Compound, Symmetry, Case, Functional, Work function [eV]
monoclinic ordered Sc0.6In0.4N, "C2/m, monoclinic", "(100) slab, t_film = 4.7 Å", PBE, 4.97
HfSn2Te4SSe, -, sheet, PBEsol, 5.23